DFT results

Cr-Pt-Au compound Cr3PtAu4 (P2/m), uniaxial [100] strain of +2.4%
functional: GGA-PBEsol
longest distance from Pt to its first shell of neighbours: 2.864 Å
mean transverse strain: -0.752 %

Sc-Ga-Al compound Sc2GaAl3 (R-3m)
functional: PET-MAD-S 1.6 (machine-learned potential)
volume: 17.5 Å³ per atom

ReNb3S6Se2 (Imm2)
functional: rVV10
density: 5.614 g/cm³
mean distance to the nearest neighbour: 2.490 Å
lattice constant a: 3.343 Å
lattice constant b: 24.92 Å
lattice constant c: 5.788 Å
mean distance from the Nb site to its 6 nearest neighbours: 2.534 Å

Ge3Si3C2 (Pm), +1% equibiaxial strain in (001)
functional: r²SCAN
density of states within about 0.2 eV of the Fermi level: 0.125 states/eV per atom
energy relative to the unstrained cell: 2.231 meV/atom
mean in-plane stress, positive in tension: 2.280 GPa